Simulation summary

rMGGAC run on Tl2TeCl2Br4 [I4/m] finished: effective mass of electrons = 0.67 m_0